CuHg2GaTe4 (space group I-42m), (101) surface by r²SCAN+rVV10 => surface formation energy 0.4 J m-2
Zr3Ga5 intermetallic (space group Cmcm, no. 63), (110) face by r2SCAN => surface formation energy 1.5 J m-2
2H-LiNbSe2 by HSE06 => calculated minimum vertical gap between the valence and conduction bands 1.70 eV
RuAsTe (space group P21/c, no. 14) by strained cells' levels (r²SCAN, without spin-orbit coupling) => CBM deformation potential E_def 3.6 eV
Sc2Zr5O13 (space group R3) by r2SCAN => static k value 30
ordered Sn0.25Si0.75 (space group P-4m2, no. 115) by r2SCAN => K_0 78 GPa
Fe3Ni intermetallic (space group Cmmm, no. 65) by r²SCAN+DMFT at 600 K with a fixed double counting => relative change in resistivity for a tenfold reduction in the assumed scattering rate 11 %, DMFT power factor in the paramagnetic state at 600 K 0.1 μW/(cm K²), electronic contribution to the thermal conductivity of the paramagnetic phase at 600 K (DMFT) 20.3 W/m-K
SrGeO4H2 (space group I-42d) by r2SCAN => ρ 4.16 g/cm^3, energy above the convex hull of competing phases 16 meV per atom, cohesive energy E_c 4.68 eV atom⁻¹